1. Ca<sub>2</sub>Li<sub>2</sub>PAs [#25]: PET-MAD-S 1.6 (machine-learned potential) shear modulus (Hill average) 30.68 GPa, Young's modulus (Hill average) 75.52 GPa, Poisson's ratio (Hill average) 0.231, longitudinal speed of sound in a polycrystal 5.710 km/s, transverse speed of sound in a polycrystal 3.379 km/s, elastic Debye temperature 406.6 K